Computed values

With r2SCAN, we obtain for SnSi<sub>6</sub>C<sub>2</sub>Ge<sub>5</sub> [No. 160] (at 1.5 GPa) a relative volume change of -1.525 %. Calculations on C<sub>4</sub>H<sub>12</sub>Cl<sub>2</sub>CoN<sub>20</sub> [No. 104] (at 16 GPa) with r2SCAN yield a relative volume change of -24.33 %. With r2SCAN+rVV10, we obtain for Ni<sub>2</sub>AsI [No. 160] (at 1 GPa) a relative volume change of -2.381 %. Calculations on Sr<sub>2</sub>TeSe<sub>2</sub> [No. 139] (at 2 GPa) with HSE06 yield a relative volume change of -5.135 %. With r2SCAN, we obtain for In5GaN3As3 [P3m1] (at 5 GPa) a relative volume change of -4.269 %. Calculations on Cs2TaOBr5 [No. 107] (at 3 GPa) with HSE06 yield a relative volume change of -17.38 %. With r2SCAN, we obtain for In<sub>2</sub>AgAu [No. 156] (at 1 GPa) (remark: doubtful: the cell's symmetry or starting geometry may have kept it from a lower structure) a relative volume change of -3.261 %. With r2SCAN, we obtain for In<sub>3</sub>P<sub>2</sub>Sb [No. 139] (at 1 GPa) a relative volume change of -1.391 %. With HSE06+D3, we obtain for SiHBr<sub>3</sub> [No. 173] (at 8 GPa) a relative volume change of -37.12 %. Calculations on VTe<sub>2</sub> [No. 160] (at 0.5 GPa) with rev-vdW-DF2 yield a relative volume change of -1.363 %. With PBEsol, we obtain for SrFe2Se6 [P-31m] (at 1.5 GPa) (remark: doubtful: the cells may differ in a second way, such as a distortion that only some of them made, so their differences needn't come from the stated change) a relative volume change of -6.574 %. Calculations on Si7C5Ge2 [R3m] (at 1 GPa) with r2SCAN+rVV10 yield a relative volume change of -1.157 %. Calculations on OsO<sub>4</sub> [No. 121] (at 1 GPa) with HSE06+D3 yield a relative volume change of -9.320 %. With r2SCAN+rVV10, we obtain for ZrHf<sub>4</sub>Se<sub>8</sub>Te<sub>2</sub> [No. 156] (at 2 GPa) a relative volume change of -5.356 %. With r2SCAN, we obtain for MoSiC2 [P-4m2] (at 5 GPa) a relative volume change of -2.219 %. With HSE06, we obtain for Al<sub>4</sub>In<sub>3</sub>P<sub>4</sub>As<sub>3</sub> [No. 160] (at 4.5 GPa) a relative volume change of -5.261 %. With PBEsol, we obtain for NiFe<sub>3</sub>Co<sub>4</sub> [No. 115] (at 12 GPa) a relative volume change of -4.883 %. Calculations on WReSe<sub>4</sub> [No. 164] (at 6 GPa) with rev-vdW-DF2 yield a relative volume change of -8.998 %. Calculations on Ga<sub>2</sub>InTeSe<sub>2</sub> [No. 156] (at 0.5 GPa) with HSE06+D3 yield a relative volume change of -2.743 %. Calculations on Pb<sub>4</sub>GeSi<sub>7</sub> [No. 156] (at 2 GPa) with r2SCAN (remark: doubtful: the cell's symmetry or starting geometry may have kept it from a lower structure) yield a relative volume change of -4.212 %. With HSE06, we obtain for Zn<sub>3</sub>Pb<sub>2</sub>S<sub>5</sub> [No. 160] (at 4.5 GPa) a relative volume change of -7.698 %. With HSE06, we obtain for K2NiF4-type Ca<sub>2</sub>SiO<sub>4</sub> [No. 139] (at 16 GPa) a relative volume change of -7.545 %. With r2SCAN, we obtain for V<sub>2</sub>Mo<sub>2</sub>C<sub>3</sub> [No. 160] (at 16 GPa) a relative volume change of -4.782 %. Calculations on CdTl<sub>2</sub>MgF<sub>6</sub> [No. 123] (at 6 GPa) with HSE06 yield a relative volume change of -7.016 %.